Computed values

* amorphous In-Zn oxide (In:Zn = 5:1), In atom (bonded to 5 O; to 4 O without the defect; 3.89 Å from the defect) at an O vacancy (charge 0; the missing O was bonded to 4 In; nearest metals In at 1.8 Å, In at 2.0 Å, In at 2.8 Å, In at 2.8 Å and In at 3.7 Å): LAK on r2SCAN geometries (remark: such values missed their lab check, which had only other elements; a learned potential made the glass; the structure isn't a minimum in HSE06; it may ionize in a larger cell; includes a lasting rearrangement of the glass) ¹¹⁵In NMR quadrupolar coupling parameter C_Q 121 MHz